First-principles data

## 4Hc-TaSe2 in P63mc
r²SCAN+rVV10 results
u_rms of Ta along c at 298 K: 0.088 Å
r.m.s. amplitude of thermal vibration of Ta transverse to the c-axis at T = 298 K: 0.071 Å
u_rms of Se along c at 298 K: 0.084 Å
r.m.s. amplitude of thermal vibration of Se transverse to the c-axis at T = 298 K: 0.081 Å

## LaHfF7 in P2_1
r2SCAN results
εs: 7.7